Computed values

| crystal | system | theory | remark | removal energy (at the easiest site found, with any ligands taken from the surface) [eV] |
|---|---|---|---|---|
| tetragonal SrTiO3(001) with TiO2 termination, initially bare, after uptake of 9.9 HF/nm² | removal of one surface atom as SrF2(g), 1.21 nm² supercell | RPBE//r2SCAN+rVV10 | not checked against measurements; a rebuilt layer, which a real surface needn't reach; an upper bound | 3.53 |